Simulation summary

Compound & System & Method & Remark & Bader charge of the reacting In atom at the transition state [e] & Bader charge of the reacting O atom at the transition state [e] & Bader charge of the reacting Ga atom at the transition state [e] & Bader charge of the reacting F atom at the transition state [e] & Bader charge of the reacting H atom at the transition state [e] \\
\hline
clean amorphous InGaZnO$_4$ surface & etch step *In + *OH + HF(g) → *In-F + H2O(g) (HF turning OH into H2O, with its F going to In; once the site has reacted with 1 HF), lateral cell area of 1.16 nm² & r2SCAN+rVV10 & one patch of a glass that a learned potential made & 1.96 & -1.29 & 1.94 & -0.74 & 0.70 \\